DFT-LDA gives (Na, Ta) co-substituted perovskite BaTiO<sub>3</sub> (4 Na on Ba sites and 4 Ta on Ti sites per 8 formula units) (one SQS realization, cell and ions fully relaxed at 0 GPa, Cc, axes a<sub>pc</sub> ≤ b<sub>pc</sub> ≤ c<sub>pc</sub>) (remark: the same calculation in r2SCAN+rVV10 missed its lab check; the cell is polar, so this may be a frozen ferroelectric's response) a frequency of the soft mode polarized along a of 55 1/cm, a soft TO mode frequency for E ∥ b of 54 1/cm, a soft phonon frequency for polarization along c of 54 1/cm, a soft-mode fraction of the ionic dielectric constant along a of 0.38, a soft-mode share of the b-axis lattice permittivity of 0.13 and a soft-mode dielectric strength normalised to the sum over all polar phonons (E ∥ c) of 0.13. r2SCAN+rVV10 predicts that rocksalt MgO with 8 Mg replaced by Cd in a supercell of 16 formula units (single SQS, zero stress, space group P1, pseudocubic axes with a ≤ b ≤ c) (remark: this method missed its lab check) has a frequency of the soft mode polarized along a of 132 1/cm, a soft TO mode frequency for E ∥ b of 85 1/cm, a soft phonon frequency for polarization along c of 85 1/cm, a soft-mode fraction of the ionic dielectric constant along a of 0.23, a soft-mode share of the b-axis lattice permittivity of 0.16 and a soft-mode dielectric strength normalised to the sum over all polar phonons (E ∥ c) of 0.45. r2SCAN+rVV10 predicts that KNbO<sub>3</sub> with the perovskite structure ((110) film, +2% biaxial epitaxial strain, Cm phase, a<sub>pc</sub> ≤ b<sub>pc</sub>) (remark: this method missed its lab check; functionals give different space groups; the cell is polar, so this may be a frozen ferroelectric's response; one mode may be slightly unstable; r2SCAN+rVV10 missed a lab check of how strain shifts anatase's soft mode) has a frequency of the soft mode polarized along a of 225 1/cm, a soft TO mode frequency for E ∥ b of 225 1/cm, a soft phonon frequency for polarization along c of 232 1/cm, a soft-mode fraction of the ionic dielectric constant along a of 0.45, a soft-mode share of the b-axis lattice permittivity of 0.45 and a soft-mode dielectric strength normalised to the sum over all polar phonons (E ∥ c) of 0.16. DFT-LDA gives anatase TiO2 with 2 Al for Ti and 1 O vacancy in 8 formula units (lowest arrangement found, (001) film at -2% biaxial strain, space group P1, the ideal anatase cell's axes a ≤ b) (remark: the same calculation in r2SCAN+rVV10 missed its lab check; the anatase cell may be better seen as another phase, as it has trigonal-prismatic sites; the anatase cell is partly reconstructed; functionals give different forms of the anatase cell; r2SCAN+rVV10 missed a lab check of how strain shifts anatase's soft mode) a frequency of the soft mode polarized along a of 328 1/cm.